DFT results

Calculations on Cr(100) (Im-3m) grown on CuAlO2(01-12) (R-3m) with r2SCAN+rVV10 yield a shortest interatomic distance across the interface of 1.98 Å and an interfacial dipole of 0.38 eV.
Calculations on Fm-3m HfO2(110) on Pnma Sr3GeO(100) with r2SCAN+rVV10 yield an interfacial work of separation of 1.22 J/m^2, a shortest interatomic distance across the interface of 2.46 Å and an interfacial dipole of 0.18 eV.
Calculations on the GaAs0.5625P0.4375/AlAs interface grown on GaAs(001) with HSE06 + spin-orbit coupling yield an electron barrier from GaAs0.5625P0.4375 into AlAs of -0.158 eV, a hole barrier from GaAs0.5625P0.4375 into AlAs of 0.457 eV, a calculated bandgap of GaAs0.5625P0.4375 of 1.672 eV and a calculated bandgap of AlAs of 1.971 eV.
Calculations on amorphous Sc0.9Si0.1O1.55 on 3C-SiC with dielectric-dependent PBE0 (remark: a learned potential made the glass; this method failed its lab check) yield a calculated Eg of the dielectric of 6.165 eV.
Calculations on a-Ta0.9Y0.1O2.4/GaN with r2SCAN (remark: a learned potential made the glass) yield an insulator density of 6.739 g/cc and an electronic dielectric constant of the gate insulator of 3.886.
Calculations on a-Ga0.7La0.3O1.5/GaN with r2SCAN with hybrid band edges (remark: a learned potential made the glass; this method failed a lab check: barrier for electrons) yield a conduction-band offset ΔEc (Ga0.7La0.3O1.5 relative to GaN) of 0.978 eV.
With r2SCAN+rVV10, we obtain for P-6m2 WC(10-11) on R-3m Sb2Te2Se(0001) a shortest interatomic distance across the interface of 2.76 Å and an interfacial dipole of 0.05 eV.
With r2SCAN with HSE06 band edges, we obtain for the LaPb3/CdTe(110) interface (remark: this method failed its lab check) an Ec − EF at the interface of -0.43 eV and an EF − Ev at the interface of 1.67 eV.
Calculations on the YZn/Si(111) interface with r2SCAN with HSE06 band edges (remark: this method failed its lab check) yield an Ec − EF at the interface of 0.22 eV and an EF − Ev at the interface of 0.90 eV.
Calculations on PtSn(10-11) (P63/mmc) grown on BaHCl(101) (P4/nmm) with r2SCAN+rVV10 yield a shortest interatomic distance across the interface of 1.61 Å and an interfacial dipole of 0.79 eV.
Calculations on Fd-3m La2Zr2O7(110) on Fm-3m NiSi2(110) with r2SCAN+rVV10 (remark: this method missed its lab check) yield a film's static dielectric constant along the surface normal of 28.0.
With r2SCAN+rVV10, we obtain for BAs(110) (F-43m) grown on Ca3WO6(10-1) (P21/c) an interfacial work of separation of 1.61 J/m^2, a shortest interatomic distance across the interface of 1.44 Å and an interfacial dipole of 2.19 eV.
With r2SCAN with HSE06 band edges, we obtain for a film of Ti3Nb on a-HfO2 (remark: a learned potential made the glass; doubtful) an EF − Ev at the interface of 4.252 eV.
With HSE06 + spin-orbit coupling, we obtain for the In0.8125Ga0.1875As0.6875P0.3125/In0.875Ga0.125As0.4375P0.5625 interface grown on InP(001) an electron barrier from In0.8125Ga0.1875As0.6875P0.3125 into In0.875Ga0.125As0.4375P0.5625 of 0.079 eV, a hole barrier from In0.8125Ga0.1875As0.6875P0.3125 into In0.875Ga0.125As0.4375P0.5625 of 0.131 eV, a calculated bandgap of In0.8125Ga0.1875As0.6875P0.3125 of 0.728 eV and a calculated bandgap of In0.875Ga0.125As0.4375P0.5625 of 0.939 eV.
With r2SCAN+rVV10, we obtain for Ni(100) (Fm-3m) grown on ScB12(100) (Fm-3m) an interfacial work of separation of 4.33 J/m^2, a shortest interatomic distance across the interface of 2.02 Å and a contact potential difference of 1.05 eV.
Calculations on the Ba0.5Ca0.5SnO3/Y0.5Bi0.5ScO3 interface grown on GdScO3(001) with a dielectric-dependent hybrid + spin-orbit coupling yield a hole barrier from Ba0.5Ca0.5SnO3 into Y0.5Bi0.5ScO3 of -1.871 eV, a calculated bandgap of Ba0.5Ca0.5SnO3 of 4.330 eV and a calculated bandgap of Y0.5Bi0.5ScO3 of 4.195 eV.
Calculations on Al(001) on TeO2(101) (paratellurite structure) with r2SCAN+rVV10 (remark: the interface didn't stay intact) yield an interfacial spacing d of 0.57 Å.
With r2SCAN+rVV10, we obtain for TiC(100) (Fm-3m) grown on Mg2SiO4(100) (Pnma) (remark: this method failed a lab check: work of separation) an interfacial work of separation of 1.15 J/m^2.
Calculations on LaOCl(001) (P4/nmm) grown on Ta(110) (Im-3m) with r2SCAN+rVV10 (remark: this method missed its lab check) yield an out-of-plane static dielectric constant of the film material (bulk value) of 10.5 and an optical permittivity ε_opt of the film material (bulk crystal, along the film normal) of 3.95.
With r2SCAN with HSE06 band edges, we obtain for the SrVO3/Ge(100) interface (remark: this method failed its lab check) an Ec − EF at the interface of 0.33 eV and an EF − Ev at the interface of 0.33 eV.
With r2SCAN+rVV10, we obtain for P21/c MoO2(10-1) on Cmcm Zr3AlN(001) an interfacial work of separation of 2.99 J/m^2, a shortest interatomic distance across the interface of 1.93 Å and a contact potential difference of 1.23 eV.
With r2SCAN+rVV10 with HSE06 band edges, we obtain for the Hf2N2S(01-11) (P-3m1)/BeS(110) (F-43m) heterojunction a hole barrier from Hf2N2S into BeS of 0.46 eV and an electron barrier from BeS into Hf2N2S of -1.87 eV.
With r2SCAN+rVV10 with HSE06 band edges, we obtain for PtTeS on Mo0.75W0.25S2 an electron barrier from Mo0.75W0.25S2 into PtTeS of -1.116 eV.
Calculations on the β-Al0.5In0.25Ga1.25O3/β-Al0.25In0.25Ga1.5O3 interface grown on β-Al0.5In0.25Ga1.25O3(010) with a dielectric-dependent hybrid + spin-orbit coupling (remark: this method failed a lab check: barrier for holes) yield a hole barrier from β-Al0.5In0.25Ga1.25O3 into β-Al0.25In0.25Ga1.5O3 of 0.073 eV.